Computed values

Task: estimate the DFT-r2SCAN result for YIn(AsO$_4$)$_2$ [I$\bar{4}$m2] (at 300 K).
Answer: lattice thermal conductivity within one 100 nm grain (a) 3.8 W/(m K), lattice thermal conductivity within one 100 nm grain (b) 3.8 W/(m K) and lattice thermal conductivity within one 100 nm grain (c) 5.0 W/(m K)

Q: What does DFT-r2SCAN give for Ba$_4$Ti$_3$O$_{10}$ [Fmm2] (at 300 K)?
A: The lattice thermal conductivity within one 100 nm grain (a) is 3.2 W/(m K), the lattice thermal conductivity within one 100 nm grain (b) is 1.6 W/(m K) and the lattice thermal conductivity within one 100 nm grain (c) is 2.9 W/(m K).